Computed values

crystal, case, method, remark, result
reaction Zr(CH3)Cp2* → ZrCp2* + CH3* on Al-terminated D023-ZrAl3(110), -, optB88-vdW//rev-vdW-DF2, the same calculation in rev-vdW-DF2 missed its lab check, activation barrier from the adsorbed reactant 0.45 eV
amorphous In-Ga-Zn oxide (In:Ga:Zn = 1:4:1), "Ga atom (neighbours O at 1.85, 1.86, 1.86 and 1.89 Å; nearest metal Ga at 3.17 Å; 4.64 Å from the defect) at an O vacancy holding one H (charge 0; as H on metal; the missing O was bonded to 3 Ga; nearest metals Ga at 1.8 Å, Ga at 2.1 Å, Ga at 2.3 Å, Zn at 2.8 Å and Ga at 3.1 Å)", HSE06 on r2SCAN geometries, not checked against measurements; a learned potential made the glass; this method's Ga and In couplings were 30 to 70% too small in two measured radicals; the isotropic part lacks core polarization; this form is never the stable one in HSE06, isotropic ⁶⁹Ga hyperfine coupling 132 MHz; principal ⁶⁹Ga hyperfine value (smallest in size) 128 MHz; principal ⁶⁹Ga hyperfine value (middle in size) 129 MHz; principal ⁶⁹Ga hyperfine value (largest in size) 139 MHz
clean Si(111)-2×2 with adatoms, "band of the Si-H stretch of SiH bonded to three Si (mixed with the antisymmetric Ge-H stretch of GeH3 bonded to Si; one mode per cell) at the reacting site after the step GeH4(g) → GeH3* + H* (at an adatom and the nearest rest atom (bare Si and bare Si)), 1.5 nm² cell", r2SCAN+rVV10, not checked against measurements; the product may have lower forms, "infrared intensity (per cell, field normal to the surface) 6.0 km/mol"
near-interface Ge vacancy in SiO2/Si0.75Ge0.25(110) (Si0.75Ge0.25 pseudomorphic to Si), "8.7 Å into the Si0.75Ge0.25 from interface 1, at a site bonded to 2 Ge + 2 Si", HSE06, one site in one model; this method missed its lab check, vertical level above valence band of Si0.75Ge0.25 (charge -1 to -2) 1.01 eV; relaxation energy after the vertical transition (charge -1 to -2) 0.17 eV; vertical level above valence band of Si0.75Ge0.25 (charge -2 to -1) 0.56 eV; relaxation energy after the vertical transition (charge -2 to -1) 0.28 eV; mass-weighted displacement ΔQ between the charge states (-1/-2) 5.5 amu^½ Å
bare MgO(100), "C atom (bonded to O and 2 C, and to O of the surface) of intact adsorbed hexafluoroacetylacetone (enol), coverage 0.71 per nm²", r2SCAN on r2SCAN+rVV10 geometries, "at best metastable, as a reacted form is lower; a bond of the surface opens", "Bader charge of C (ground state) 1.09 e; Bader charge of C (with the core hole, counting its charge) -0.05 e; adsorbate's gain of Bader electrons with the core hole (which overstates the charge transfer) 0.56"
OH-terminated amorphous InGaZnO4 (6.9 OH nm⁻²), "C atom (bonded to N and 3 C; C-N 1.52 Å, C-C 1.53 Å) of intact adsorbed SiH2(NHtBu)2, coverage 0.43 per nm²", HSE06 ΔSCF on r2SCAN+rVV10 geometries, "its lab check passed, but had no case like this; one small patch, and a learned potential made the glass; the surface is metastable, as it has a lower form; a bond of the surface opens", "core-level C 1s binding energy (from the vacuum level of the adsorbate-free surface, calibrated to one measured line) 291.06 eV"
amorphous In-Ga mixed oxide with a molar In-to-Ga ratio of 1:2, "Ga atom (bonded to 4 O; 3.25 Å from the defect) at an O vacancy (charge +2; the missing O was bonded to 2 In and 2 Ga; nearest metals Ga at 2.3 Å, In at 2.4 Å, Ga at 2.4 Å, In at 2.4 Å and Ga at 3.3 Å)", LAK on r2SCAN geometries, "such values missed their lab check; a learned potential made the glass; the sign means little, as η is near 1", quadrupole coupling C_Q of ⁷¹Ga 24.0 MHz
OH-terminated α-cristobalite SiO2(101) with 4.9 single Si-OH groups per nm², "band of the bend of OH bonded to Si (mixed with the Si-O stretch of OH bonded to Si; motion of the slab's own bonds; 5 modes per cell) at the reacting site after the step O-HfCl3* + Me2NNH2 → O-HfCl2(NHNMe2)* + HCl (earlier: HfCl4 binds at O-H and loses Cl as HCl), 1.6 nm² cell", r2SCAN+rVV10, not checked against measurements; the product may have lower forms, "infrared intensity (per cell, field normal to the surface) 340 km/mol"
hydroxylated (001) surface of anatase TiO2 with 4.7 terminal OH groups per nm², "F atom (bonded to Xe, and to Ti of the surface) of intact adsorbed XeF2, coverage 0.78 per nm²", HSE06 ΔSCF on r2SCAN+rVV10 geometries, "its lab check passed, but had no case like this; the real surface's full reconstruction is left out; at best metastable, as a reacted form is lower; less sure, as electrons probably drifted into a level that the hole pulls down", "core-level F 1s binding energy (from the vacuum level of the adsorbate-free surface, calibrated to one measured line) 690.68 eV"
interstitial Si near the interface of Si4O5N2 on Si(001), "1.6 Å into the Si from interface 1, bonded to 1 N + 1 O + 1 Si at charge +2, bonded to 2 Si at charge -1", TASK, one site in one model; one charge is only metastable; the defect moves or rebonds away from this site; the same calculation in HSE06 missed its lab check, transition level above valence band of Si (+1/0) -1.22 eV
"I adsorbed on clean Nb(110), coverage 6.5 nm⁻²", "removal of one surface atom as NbI3(g), 0.92 nm² cell", RPBE//r2SCAN+rVV10, not checked against measurements; an upper bound, "removal energy (at the easiest site found, with any ligands taken from the surface) 5.74 eV"
CF adsorbed at the bare (-111) face of monoclinic HfO2, "coverage 0.76 per nm², intact", r2SCAN+rVV10, "at best metastable, as a reacted form is lower in r2SCAN+rVV10; a bond of the surface opens", shortest bond from adsorbate C to surface Hf 2.25 Å; shortest bond from adsorbate C to surface O 1.39 Å; largest change in C-F bond length on adsorption 0.074 Å